DFT (PBEsol) predicts that a single Rh adatom at a close-packed step of Au(100) (remark: the same calculation in r2SCAN+rVV10 missed its lab check on metal adatoms; the adatom is metastable, as it's lower once it enters or rearranges the surface; functionals disagree on its spin) has an adatom binding energy at the foot of the step, relative to the free atom (negative if bound) of -4.881 eV.